DFT results

ZnAg$_4$ (C2/m, #12), Cd substituting for Ag, 1/24 substitution
functional: DFT (r2SCAN)
mean density of states in a window of roughly ±0.4 eV centred on E$_F$: 0.264 states/eV per atom

AlInSe$_3$ (R3m, #160)
functional: r2SCAN+D3(BJ)
electron effective mass: 0.17 mₑ

Cu$_2$RhFe(100) surface (I$\bar{4}$m2, #119), film thickness 3.7 Å
functional: PBEsol+DMFT
highest long-lived on-site d-electron moment in the paramagnetic (PM) phase: 2.828 Bohr magnetons
largest instantaneous d-shell magnetic moment: 2.959 Bohr magnetons

Ga$_2$LaSr (P$\bar{1}$, #2), neutral Sr self-interstitial, 32-atom cell, chemical potentials of the pure elements
functional: DFT-PBEsol
formation energy E$_f$: 1.88 eV

LuMoN3 (R3c)
functional: vdW-DF-cx
calculated bandgap: 1.34 eV

WMoS2Te2, Se substituting for S (next to 1 Mo and 2 W) in a sheet, 1 in 12
functional: hybrid DFT (HSE06)
remark: doubtful
conduction band minimum below the vacuum level: 3.21 eV

In$_3$AlZn$_2$Si$_2$N$_8$ (C2, #5)
functional: DFT (r2SCAN)
electron effective mass: 0.22 mₑ

Zn$_2$Hg$_2$OF$_6$ (Fd$\bar{3}$m, #227), neutral Hg on the Zn site, 44 atoms/cell
functional: DFT (r2SCAN)
average outward breathing displacement of the defect's nearest neighbours: 0.225 Å
maximum atomic displacement in the host lattice: 0.323 Å

CuRbC$_2$ (P4$_2$/mmc, #131), K substituting for Rb, 1/8 substitution
functional: DFT (r2SCAN)
substitution energy E$_{sub}$: 0.03 eV

Cu$_3$MgO$_4$ (Cmmm, #65)
functional: SOGGA
magnetic moment per atom: 0.15 μB per atom

Li2B2SeS3 (C2)
functional: hybrid DFT (HSE06)
V/N: 15.3 Å³/atom

IrAl3 (P63/mmc), (0001) surface, 7.7 Å film
functional: DFT (LDA)
work function Φ: 3.74 eV

NaBGeO4 (I-4), Zn substituting for Na, 1 in 8
functional: hybrid DFT (HSE06)
calculated largest gap near E$_F$: 5.635 eV
calculated electronic gap between occupied and empty levels: 0.000 eV

In3GaAs3Sb (P1), neutral As interstitial, 32-atom cell, from the pure elements
functional: DFT (LDA)
remark: doubtful: it includes the strain energy of another functional's geometry
formation energy E$_f$: 1.58 eV

Cu$_3$Ca$_2$(11$\bar{2}$0) surface (P$\bar{3}$m1, #164), film thickness 8.2 Å
functional: DFT (r2SCAN)
mean density of states in a window of roughly ±0.2 eV centred on E$_F$: 0.541 states/eV per atom

Cd2Zn2Se3Te (Pm), neutral Te-on-Zn antisite (site 2 of 4), 32-atom cell, from the pure elements
functional: hybrid DFT (HSE06)
remark: doubtful: it includes the strain energy of another functional's geometry
formation energy E$_f$: 3.49 eV

Al$_2$CoFe (P4/mmm, #123), (001) biaxial strain, ε$_∥$ = +2.25%
functional: DFT (r2SCAN)
remark: doubtful
mean density of states in a window of roughly ±0.4 eV centred on E$_F$: 0.597 states/eV per atom
spin polarisation near the Fermi level: -52.30 %
largest single-site spin moment (m$_{max}$): 1.270 Bohr magnetons

Sn$_2$YCa (P4/mmm, #123)
functional: r2SCAN-L
mean density of states in a window of roughly ±0.4 eV centred on E$_F$: 0.593 states/eV per atom

MoRbBr$_6$ (R$\bar{3}$m, #166)
functional: PET-OMat-S (machine-learned potential)
V/N: 35.9 Å³/atom

Zn$_2$Au$_2$Ti(001) surface (Cmcm, #63), film thickness 8.6 Å
functional: HSEsol
work function Φ: 4.53 eV

Sb$_3$AsTe$_3$ (C2/m, #12), neutral Sb on the As site, 42 atoms/cell
functional: rVV10
mean density of states in a window of roughly ±0.4 eV centred on E$_F$: 0.184 states/eV per atom

Ga$_2$Zr$_5$Sb (Fmmm, #69), neutral Ga on the Zr site (11-fold site), 32 atoms/cell
functional: DFT (r2SCAN)
mean density of states in a window of roughly ±0.4 eV centred on E$_F$: 0.946 states/eV per atom

NiSbTe (P213), (001) surface, 6.3 Å film
functional: PBEsol+DMFT
calculated bandgap: 0.00 eV

PtRu$_6$(10$\bar{1}$1) surface (R$\bar{3}$m, #166), film thickness 9.3 Å
functional: SCAN+rVV10
remark: doubtful: it includes the strain energy of another functional's geometry
surface energy σ: 3.27 J/m2

Ga5Al3TeSe7 (P3m1), Sb substituting for Se (site 4 of 7), 3.57% Sb
functional: HSE06+D3(BJ)
remark: doubtful
net spin magnetisation per cell: 1 Bohr magnetons

WPt3 (Pmmn), (100) surface, 6.8 Å film
functional: r2SCAN+SOC
mean density of states in a window of roughly ±0.2 eV centred on E$_F$: 0.708 states/eV per atom

Zn$_7$S$_5$Se$_2$ (Imm2, #44), neutral S monovacancy (site 1 of 3), 28-atom cell, chemical potentials of the pure elements
functional: hybrid DFT (HSE06)
formation energy E$_f$: 3.94 eV

Rh$_3$Pu(111) surface (Pm$\bar{3}$m, #221), film thickness 11.4 Å
functional: HISS
mean density of states in a window of roughly ±0.2 eV centred on E$_F$: 1.011 states/eV per atom

AlGa$_3$Co$_4$ (P4/mmm, #123)
functional: DFT (r2SCAN)
elastic stiffness coefficient c$_{33}$: 292.1 GPa
elastic stiffness coefficient c$_{44}$: 136.5 GPa
Poisson's ratio (Voigt–Reuss–Hill average): 0.283
longitudinal wave speed c$_L$ in a polycrystal: 6.285 km s⁻¹
transverse sound velocity v$_t$ of the polycrystalline aggregate: 3.455 km s⁻¹
Θ$_D$ (elastic): 508.9 K

chalcopyrite copper gallium selenide (I$\bar{4}$2d, #122), B substituting for Cu, 1/8 substitution
functional: DFT (r2SCAN)
unit-cell parameter a: 5.642 Å
unit-cell parameter c: 10.93 Å
⟨d⟩ from the doped site to its 4 NNs: 2.103 Å
volume change per atom: -0.479 %

RhTa$_2$C (R$\bar{3}$m, #166), vanadium substituting for Ta, 1/14 substitution
functional: HSE12
mean density of states in a window of roughly ±0.4 eV centred on E$_F$: 0.347 states/eV per atom

GaFe$_4$Sc (F$\bar{4}$3m, #216), Co substituting for Fe, 1/16 substitution
functional: DFT (r2SCAN)
unit-cell parameter a: 6.903 Å
⟨d⟩ from the doped site to its 6 NNs: 2.427 Å
volume change per atom: -0.763 %